At the LAK on r²SCAN geometries level, an O atom (bonded to 1 In and 2 Ga; 2.72 Å from the defect) at an O vacancy (charge 0; the missing O was bonded to 1 In and 2 Ga; nearest metals Ga at 1.6 Å, Ga at 2.1 Å, In at 2.2 Å, Ga at 3.0 Å and Ga at 3.3 Å) in amorphous In-Ga oxide (In:Ga = 1:5) (remark: such values missed their lab check; a learned potential made the glass) shows a NQCC C_Q for ¹⁷O of -4.32 MHz.
At the r²SCAN level, an O atom (bonded to 2 Ga and 1 Zn; 2.89 Å from the defect) at an O vacancy holding one H (charge +1; as H on metal; the missing O was bonded to 2 Ga and 1 Zn; nearest metals Ga at 1.8 Å, Zn at 2.1 Å, Ga at 2.8 Å, Zn at 2.9 Å and Ga at 3.2 Å) in Ga-Zn-O in the amorphous phase (Ga:Zn at. ratio 1:1) (remark: such values missed their lab check; a learned potential made the glass) shows a NQCC C_Q for ¹⁷O of 5.03 MHz and a quadrupolar asymmetry of 0.51.
At the r²SCAN level, an O atom (bonded to 2 In and 2 Zn; 2.54 Å from the defect) at an O vacancy (charge 0; the missing O was bonded to 3 In and 1 Zn; nearest metals In at 1.9 Å, Zn at 2.3 Å, In at 2.4 Å, In at 2.5 Å and Zn at 2.8 Å) in amorphous In-Ga-Zn oxide (In:Ga:Zn = 2:1:3) (remark: such values missed their lab check; a learned potential made the glass; it may ionize in a larger cell) shows a NQCC C_Q for ¹⁷O of 2.04 MHz and a quadrupolar asymmetry of 0.57.
At the LAK on r²SCAN geometries level, an O atom (bonded to 3 In and 1 Ga; 2.65 Å from the defect) at an O vacancy holding two H (charge +2; as one H on metal and a hydroxyl; the missing O was bonded to 3 In and 1 Ga; nearest metals In at 2.1 Å, In at 2.2 Å, Ga at 2.4 Å, In at 2.4 Å and Ga at 3.7 Å) in a-InGaZnO (In:Ga:Zn = 3:2:1) (remark: such values missed their lab check; a learned potential made the glass; the sign means little, as η is near 1) shows a NQCC C_Q for ¹⁷O of 1.83 MHz.
According to HSE06 on r²SCAN geometries, an O atom (bonded to 3 In and 1 Ga; 3.13 Å from the defect) at interstitial H (charge +1; as a hydroxyl; nearest metals In at 2.5 Å, In at 2.5 Å, In at 2.6 Å, In at 2.9 Å and Ga at 3.0 Å) in In-Ga-O in the amorphous phase (In:Ga at. ratio 2:1) (remark: such values missed their lab check; a learned potential made the glass) has a NQCC C_Q for ¹⁷O of 2.21 MHz.
According to r²SCAN, an O atom (bonded to 4 Zn; 3.74 Å from the defect) at interstitial H (charge -1; as a hydroxyl; nearest metals Zn at 2.5 Å, Zn at 2.6 Å, Zn at 2.6 Å, Zn at 2.7 Å and In at 2.7 Å) in In-Zn-O in the amorphous phase (In:Zn at. ratio 1:5) (remark: such values missed their lab check; a learned potential made the glass; it may ionize in a larger cell; metals trap two of the electrons, and in HSE06 such forms are almost never as stable as charge +1; includes a lasting rearrangement of the glass) has a NQCC C_Q for ¹⁷O of -2.11 MHz and a quadrupolar asymmetry of 0.26.
At the LAK on r²SCAN geometries level, an O atom (bonded to 3 Ga at 1.81 to 1.97 Å) in Ga-Zn-O in the amorphous phase (Ga:Zn at. ratio 2:1) (sample 8, generated by quenching, no defect introduced) (remark: such values missed their lab check; a learned potential made the glass) shows a NQCC C_Q for ¹⁷O of 4.25 MHz.
According to HSE06 on r²SCAN geometries, an O atom (bonded to 3 In and 1 Zn; 3.60 Å from the defect) at interstitial H (charge -1; as H on metal; nearest metals In at 1.9 Å, In at 2.2 Å, Ga at 2.8 Å, Zn at 2.9 Å and In at 2.9 Å) in a-InGaZnO (In:Ga:Zn = 3:1:1) (remark: such values missed their lab check; a learned potential made the glass; usually not the lowest form at this charge; the sign means little, as η is near 1) has a NQCC C_Q for ¹⁷O of -2.61 MHz.
At the LAK on r²SCAN geometries level, an O atom (bonded to 2 Ga and 1 Zn; 2.74 Å from the defect) at interstitial H (charge +1; as a hydroxyl; nearest metals Ga at 2.4 Å, Ga at 2.4 Å, Ga at 2.4 Å, Ga at 2.5 Å and Ga at 2.9 Å) in Ga-Zn-O in the amorphous phase (Ga:Zn at. ratio 5:1) (remark: such values missed their lab check; a learned potential made the glass) shows a NQCC C_Q for ¹⁷O of 3.52 MHz.
According to LAK on r²SCAN geometries, an O atom (bonded to 1 In and 2 Ga; 3.08 Å from the defect) at an O vacancy (charge 0; the missing O was bonded to 3 Ga; nearest metals Ga at 1.4 Å, Ga at 1.6 Å, Ga at 2.3 Å, In at 3.2 Å and In at 3.7 Å) in In-Ga-O in the amorphous phase (In:Ga at. ratio 1:2) (remark: such values missed their lab check; a learned potential made the glass; includes a lasting rearrangement of the glass) has a NQCC C_Q for ¹⁷O of 3.79 MHz.
According to HSE06 on r²SCAN geometries, an O atom (bonded to 3 Ga; 2.83 Å from the defect) at an O vacancy holding one H (charge +1; as H on metal; the missing O was bonded to 3 Ga; nearest metals Ga at 1.8 Å, Ga at 1.8 Å, Ga at 3.3 Å, Ga at 3.4 Å and Ga at 3.4 Å) in amorphous In-Ga-Zn oxide (In:Ga:Zn = 1:3:2) (remark: such values missed their lab check; a learned potential made the glass) has a NQCC C_Q for ¹⁷O of 6.75 MHz.
At the HSE06 on r²SCAN geometries level, an O atom (bonded to 2 In and 1 Zn; 1.80 Å from the defect) at an O vacancy with one H 4.2 Å away (charge +1; as H on metal; the missing O was bonded to 3 In and 1 Zn; the metals nearest to the vacant site are In at 2.0 Å, In at 2.3 Å, In at 2.5 Å, Zn at 2.6 Å and Zn at 2.6 Å) in In-Zn-O in the amorphous phase (In:Zn at. ratio 1:1) (remark: such values missed their lab check; a learned potential made the glass) shows a NQCC C_Q for ¹⁷O of 4.39 MHz.
According to r²SCAN, an O atom (bonded to 3 In; to 4 In without the defect; 2.35 Å from the defect) at an O vacancy (charge +2; the missing O was bonded to 3 In; nearest metals In at 2.0 Å, In at 2.5 Å, In at 3.4 Å, In at 3.5 Å and In at 3.7 Å) in amorphous In-Zn oxide (In:Zn = 2:1) (remark: such values missed their lab check; a learned potential made the glass) has a NQCC C_Q for ¹⁷O of 5.14 MHz and a quadrupolar asymmetry of 0.60.
According to LAK on r²SCAN geometries, an O atom (bonded to 1 Ga and 2 Zn at 1.82 to 1.96 Å) in a-InGaZnO (In:Ga:Zn = 1:2:1) (sample 6, generated by quenching, no defect introduced) (remark: such values missed their lab check; a learned potential made the glass) has a NQCC C_Q for ¹⁷O of 4.29 MHz.
According to LAK on r²SCAN geometries, an O atom (bonded to 1 Ga and 2 Zn; 3.13 Å from the defect) at interstitial H (charge -1; as a hydroxyl; nearest metals Zn at 2.5 Å, Zn at 2.6 Å, In at 2.8 Å, Ga at 2.9 Å and Zn at 3.1 Å) in amorphous InGaZnO4 of low density (5.24 g/cm³) (remark: such values missed their lab check; a learned potential made the glass; the structure isn't a minimum in HSE06; metals trap two of the electrons, and in HSE06 such forms are almost never as stable as charge +1) has a NQCC C_Q for ¹⁷O of 4.36 MHz.
At the LAK on r²SCAN geometries level, an O atom (bonded to 3 In and 1 Zn at 2.09 to 2.21 Å) in In-Zn-O in the amorphous phase (In:Zn at. ratio 1:3) (sample 7, generated by quenching, no defect introduced) (remark: such values missed their lab check; a learned potential made the glass) shows a NQCC C_Q for ¹⁷O of 2.57 MHz.